| crystal | space group | system | method | surface energy [J/m2] |
|---|---|---|---|---|
| BaIrGa | P4/nmm | (001) surface | r²SCAN | 0.15 |
| C49 titanium disilicide | Cmcm, #63 | (010) slab | GGA-PBE | 1.68 |